Compound  Theory  Remark  Result
Ti₅Si₃/Si (111) stack, with interfacial Ir  r²SCAN with HSE06 band edges  this method failed its lab check  n-SBH 0.39 eV; p-SBH 0.73 eV
Fd-3m LiGa(110) on Fd-3m HfMo2(110)  r²SCAN+rVV10  -  W_sep 3.14 J/m^2; d_min (film–substrate) 2.63 Å; Φ(LiGa) − Φ(HfMo₂) 0.00 eV